First-principles data

When tetragonal BaCaRuO4 (I4mm, No. 107) is calculated with PBE (remark: doubtful), the mean distance from the Ba site to its first shell of neighbours is 2.502 Å.